Simulation summary

Task: estimate the HSE06 with spin–orbit coupling result for mobile holes (h⁺) in MgZnSe2 in Pmn2_1.
Answer: thermopower S with 1e+18 carriers/cm³ at 900 K 688 uV/K, thermopower S with 1e+19 carriers/cm³ at 900 K 490 uV/K, thermopower S with 1e+20 carriers/cm³ at 900 K 296 uV/K and thermopower S with 1e+21 carriers/cm³ at 900 K 128 uV/K

Q: What does r2SCAN with spin–orbit coupling give for mobile holes (h⁺) in Bi2O3 in Pbcn?
A: The thermopower S with 1e+18 carriers/cm³ at 900 K is 760 uV/K, the thermopower S with 1e+19 carriers/cm³ at 900 K is 562 uV/K, the thermopower S with 1e+20 carriers/cm³ at 900 K is 364 uV/K and the thermopower S with 1e+21 carriers/cm³ at 900 K is 171 uV/K.

Q: What does HSE06 with spin–orbit coupling give for mobile holes (h⁺) in Ir6Sn5B2 in P-62m?
A: The thermopower S with 1e+18 carriers/cm³ at 900 K is 6 uV/K, the thermopower S with 1e+19 carriers/cm³ at 900 K is 6 uV/K, the thermopower S with 1e+20 carriers/cm³ at 900 K is 7 uV/K and the thermopower S with 1e+21 carriers/cm³ at 900 K is 13 uV/K.

Q: What does HSE06 with spin–orbit coupling give for holes in La2O2(CN2) in P-3m1?
A: The thermopower S with 1e+18 carriers/cm³ at 900 K is 872 uV/K, the thermopower S with 1e+19 carriers/cm³ at 900 K is 673 uV/K, the thermopower S with 1e+20 carriers/cm³ at 900 K is 475 uV/K and the thermopower S with 1e+21 carriers/cm³ at 900 K is 275 uV/K.

Q: What does r2SCAN with spin–orbit coupling give for electrons in PbCl2-type ThS2 in Pnma?
A: The thermopower S with 1e+18 carriers/cm³ at 900 K is -603 uV/K, the thermopower S with 1e+19 carriers/cm³ at 900 K is -406 uV/K, the thermopower S with 1e+20 carriers/cm³ at 900 K is -215 uV/K and the thermopower S with 1e+21 carriers/cm³ at 900 K is -66 uV/K.

Task: estimate the r2SCAN with spin–orbit coupling result for conduction-band electrons in BaPd2S4 in P2_1/m (remark: The undoped crystal's own electrons and holes change the coefficient by 10 μV/K or more up to 10¹⁸ per cm³ at 900 K, and the second set's often at heavier doping and lower temperature too. Those values hang on the gap, and on giving electrons and holes the same relaxation time. r2SCAN usually makes a gap too narrow. HSE06 gives these bands a gap of 1.78 eV).
Answer: thermopower S with 1e+18 carriers/cm³ at 900 K -548 uV/K, thermopower S with 1e+19 carriers/cm³ at 900 K -432 uV/K, thermopower S with 1e+20 carriers/cm³ at 900 K -240 uV/K and thermopower S with 1e+21 carriers/cm³ at 900 K -89 uV/K

Task: estimate the r2SCAN with spin–orbit coupling result for conduction-band electrons in DyIrSi3 in I4mm (remark: The undoped crystal's own electrons and holes change the coefficient by 10 μV/K or more up to 10²¹ per cm³ at 300 K, up to 10²¹ at 600 K and up to 10²¹ at 900 K, and the second set's often at heavier doping and lower temperature too. Those values, of which some even have their sign reversed, hang on the overlap, and on giving electrons and holes the same relaxation time. In the DFT code and without spin-orbit coupling, HSE06 gives these bands no gap).
Answer: thermopower S with 1e+18 carriers/cm³ at 900 K 5 uV/K, thermopower S with 1e+19 carriers/cm³ at 900 K 5 uV/K, thermopower S with 1e+20 carriers/cm³ at 900 K 4 uV/K and thermopower S with 1e+21 carriers/cm³ at 900 K 3 uV/K

Q: What does HSE06 with spin–orbit coupling give for mobile holes (h⁺) in Ba3SbBO3 in P6_3/mmc?
A: The thermopower S with 1e+18 carriers/cm³ at 900 K is 725 uV/K, the thermopower S with 1e+19 carriers/cm³ at 900 K is 526 uV/K, the thermopower S with 1e+20 carriers/cm³ at 900 K is 328 uV/K and the thermopower S with 1e+21 carriers/cm³ at 900 K is 130 uV/K.

Task: estimate the r2SCAN with spin–orbit coupling result for mobile holes (h⁺) in HfAuIn in F-43m (remark: The undoped crystal's own electrons and holes change the coefficient by 10 μV/K or more up to 10¹⁹ per cm³ at 600 K and up to 10²⁰ at 900 K, and the second set's often at heavier doping and lower temperature too. Those values, of which some even have their sign reversed, hang on the gap, and on giving electrons and holes the same relaxation time. HSE06 gives these bands a gap of 0.51 eV).
Answer: thermopower S with 1e+18 carriers/cm³ at 900 K -148 uV/K, thermopower S with 1e+19 carriers/cm³ at 900 K -64 uV/K, thermopower S with 1e+20 carriers/cm³ at 900 K 264 uV/K and thermopower S with 1e+21 carriers/cm³ at 900 K 139 uV/K

Q: What does HSE06 with spin–orbit coupling give for conduction-band electrons in Ga2GeO4 in Ama2?
A: The thermopower S with 1e+18 carriers/cm³ at 900 K is -798 uV/K, the thermopower S with 1e+19 carriers/cm³ at 900 K is -600 uV/K, the thermopower S with 1e+20 carriers/cm³ at 900 K is -403 uV/K and the thermopower S with 1e+21 carriers/cm³ at 900 K is -212 uV/K.

Q: What does r2SCAN with spin–orbit coupling give for mobile holes (h⁺) in cubic KCdF3?
A: The thermopower S with 1e+18 carriers/cm³ at 900 K is 786 uV/K, the thermopower S with 1e+19 carriers/cm³ at 900 K is 588 uV/K, the thermopower S with 1e+20 carriers/cm³ at 900 K is 389 uV/K and the thermopower S with 1e+21 carriers/cm³ at 900 K is 191 uV/K.

Task: estimate the r2SCAN with spin–orbit coupling result for conduction-band electrons in K3Y(BO3)2 in Pnnm.
Answer: thermopower S with 1e+18 carriers/cm³ at 900 K -567 uV/K, thermopower S with 1e+19 carriers/cm³ at 900 K -370 uV/K and thermopower S with 1e+20 carriers/cm³ at 900 K -183 uV/K

Task: estimate the r2SCAN with spin–orbit coupling result for mobile holes (h⁺) in KSc2F7 in Cmmm (remark: The holes are so heavy that they may hop rather than move in bands, which the calculation assumes).
Answer: thermopower S with 1e+18 carriers/cm³ at 900 K 924 uV/K, thermopower S with 1e+19 carriers/cm³ at 900 K 726 uV/K, thermopower S with 1e+20 carriers/cm³ at 900 K 527 uV/K and thermopower S with 1e+21 carriers/cm³ at 900 K 328 uV/K

Q: What does HSE06 with spin–orbit coupling give for conduction-band electrons in Rb3NaBe2F8 in P-3m1?
A: The thermopower S with 1e+18 carriers/cm³ at 900 K is -553 uV/K, the thermopower S with 1e+19 carriers/cm³ at 900 K is -356 uV/K and the thermopower S with 1e+20 carriers/cm³ at 900 K is -171 uV/K.

Task: estimate the HSE06 with spin–orbit coupling result for conduction-band electrons in Ca2Sb2S5 in P2_1/c.
Answer: thermopower S with 1e+18 carriers/cm³ at 900 K -626 uV/K, thermopower S with 1e+19 carriers/cm³ at 900 K -428 uV/K, thermopower S with 1e+20 carriers/cm³ at 900 K -228 uV/K and thermopower S with 1e+21 carriers/cm³ at 900 K -50 uV/K

Task: estimate the HSE06 with spin–orbit coupling result for conduction-band electrons in Sr2InAlS5 in Cmc2_1.
Answer: thermopower S with 1e+18 carriers/cm³ at 900 K -603 uV/K, thermopower S with 1e+19 carriers/cm³ at 900 K -408 uV/K, thermopower S with 1e+20 carriers/cm³ at 900 K -238 uV/K and thermopower S with 1e+21 carriers/cm³ at 900 K -115 uV/K

Q: What does HSE06 with spin–orbit coupling give for conduction-band electrons in Sr2TaN3 in Cmc2_1?
A: The thermopower S with 1e+18 carriers/cm³ at 900 K is -565 uV/K, the thermopower S with 1e+19 carriers/cm³ at 900 K is -368 uV/K, the thermopower S with 1e+20 carriers/cm³ at 900 K is -188 uV/K and the thermopower S with 1e+21 carriers/cm³ at 900 K is -100 uV/K.

Task: estimate the r2SCAN with spin–orbit coupling result for conduction-band electrons in CdZn3Te4 in P-43m.
Answer: thermopower S with 1e+18 carriers/cm³ at 900 K -372 uV/K, thermopower S with 1e+19 carriers/cm³ at 900 K -192 uV/K and thermopower S with 1e+20 carriers/cm³ at 900 K -110 uV/K

Task: estimate the HSE06 with spin–orbit coupling result for conduction-band electrons in CuH10C10P2O2I in C2.
Answer: thermopower S with 1e+18 carriers/cm³ at 900 K -740 uV/K, thermopower S with 1e+19 carriers/cm³ at 900 K -542 uV/K, thermopower S with 1e+20 carriers/cm³ at 900 K -343 uV/K and thermopower S with 1e+21 carriers/cm³ at 900 K -143 uV/K

Task: estimate the HSE06 with spin–orbit coupling result for conduction-band electrons in Sb2Te2S in R-3m.
Answer: thermopower S with 1e+18 carriers/cm³ at 900 K -73 uV/K, thermopower S with 1e+19 carriers/cm³ at 900 K -206 uV/K and thermopower S with 1e+20 carriers/cm³ at 900 K -142 uV/K

Q: What does r2SCAN with spin–orbit coupling give for mobile holes (h⁺) in GaAl4Sb5 in Imm2 (remark: The undoped crystal's own electrons and holes change the coefficient by 10 μV/K or more up to 10¹⁸ per cm³ at 900 K, and the second set's often at heavier doping and lower temperature too. Those values hang on the gap, and on giving electrons and holes the same relaxation time. r2SCAN usually makes a gap too narrow. HSE06 gives these bands a gap of 1.38 eV)?
A: The thermopower S with 1e+18 carriers/cm³ at 900 K is 574 uV/K, the thermopower S with 1e+19 carriers/cm³ at 900 K is 390 uV/K, the thermopower S with 1e+20 carriers/cm³ at 900 K is 206 uV/K and the thermopower S with 1e+21 carriers/cm³ at 900 K is 82 uV/K.

Task: estimate the HSE06 with spin–orbit coupling result for electrons in Ca7NbSi2N9 in P21/m.
Answer: thermopower S with 1e+18 carriers/cm³ at 900 K -614 uV/K, thermopower S with 1e+19 carriers/cm³ at 900 K -416 uV/K, thermopower S with 1e+20 carriers/cm³ at 900 K -223 uV/K and thermopower S with 1e+21 carriers/cm³ at 900 K -62 uV/K

Q: What does HSE06 with spin–orbit coupling give for mobile holes (h⁺) in CaZn(AsO4)(OH) in P2_12_12_1?
A: The thermopower S with 1e+18 carriers/cm³ at 900 K is 776 uV/K, the thermopower S with 1e+19 carriers/cm³ at 900 K is 577 uV/K, the thermopower S with 1e+20 carriers/cm³ at 900 K is 379 uV/K and the thermopower S with 1e+21 carriers/cm³ at 900 K is 177 uV/K.

Q: What does r2SCAN with spin–orbit coupling give for mobile holes (h⁺) in Ag2BeSnS4 in I-4?
A: The thermopower S with 1e+18 carriers/cm³ at 900 K is 800 uV/K, the thermopower S with 1e+19 carriers/cm³ at 900 K is 606 uV/K, the thermopower S with 1e+20 carriers/cm³ at 900 K is 408 uV/K and the thermopower S with 1e+21 carriers/cm³ at 900 K is 209 uV/K.